Within r²SCAN with spin-orbit coupling, Ga$_{2}$NiS$_{5}$Sc (P3m1) is found to have a r2SCAN mean spin splitting at E$_{F}$ of 68 meV.